a-InGaZnO4 cooled at a rate of 3 × 10¹² K/s, O atom (bonded to 2 In, 1 Ga and 1 Zn at 2.04 to 2.19 Å), quenched sample no. 5, free of defects by r2SCAN with semicore states (remark: such values missed their lab check; a learned potential made the glass; the sign means little, as η is near 1) => ¹⁷O QCC (C_Q) -2.66 MHz